{"compound": "(110) RhPt4Ga2 surface", "space_group": "Ibam", "method": "r2SCAN", "remark": "on (110), O next to Ga, H to Pt", "r2SCAN E_act for surface dissociation of H2O (gas-phase initial state) [eV]": 0.09, "H2O dissociation barrier relative to the adsorbed molecule at the r2SCAN level [eV]": 0.60, "r2SCAN saddle-point energy for H2O dissociation [eV]": 0.09}